First-principles data

PbZnSe2, sheet, +4.5% biaxial strain in its plane
functional: PBE
remark: doubtful
ionization potential: 6.06 eV

Ti2MoS4Se2, two-dimensional structure
functional: PBEsol
remark: doubtful
ionization potential: 6.13 eV

ordered GeTe0.75S0.25, two-dimensional structure, ε_biax = +0.8% in plane
functional: PBE0@PBE
ionization potential: 4.95 eV

ZrTiSeS3O2, two-dimensional structure, ε_biax = +4% in plane
functional: HSE06
remark: doubtful
ionization potential: 6.29 eV

ZrSn3S8, two-dimensional structure
functional: r²SCAN+rVV10
ionization potential: 6.97 eV

AsSbSTe2, two-dimensional structure
functional: PBE
ionization potential: 4.73 eV

BiSbSe2Te, sheet
functional: SCAN
ionization potential: 5.83 eV

ordered GaSe0.5S0.5, two-dimensional structure
functional: revTPSS
remark: doubtful
ionization potential: 6.01 eV

In2Te3, two-dimensional structure, same cell size and shape as Sb2Te3
functional: SCAN
ionization potential: 5.00 eV

ordered Sn0.5Ge0.5Se, two-dimensional structure, ε_biax = +4.8% in plane
functional: PW91
remark: doubtful
ionization potential: 5.33 eV

HfS2, two-dimensional structure
functional: HSE06@PBE
ionization potential: 6.80 eV

ordered SnS0.25Se0.25Te0.5, two-dimensional structure
functional: HSE06
remark: doubtful
ionization potential: 4.52 eV

Sb2SeTe2, two-dimensional structure, +1% uniaxial strain along the shortest lattice vector, other dimensions fixed
functional: HSE06@PBE
remark: doubtful
ionization potential: 5.57 eV

As2S3, two-dimensional structure, uniaxially strained in-plane by +2%, normal to a shortest lattice vector
functional: PBE+D4
ionization potential: 5.74 eV

ordered AlSe0.5S0.5, two-dimensional structure
functional: r2SCAN
ionization potential: 6.20 eV

ordered W0.5Mo0.5O3, two-dimensional structure, ε_biax = -1.5% in plane
functional: HSE03
remark: doubtful
ionization potential: 9.12 eV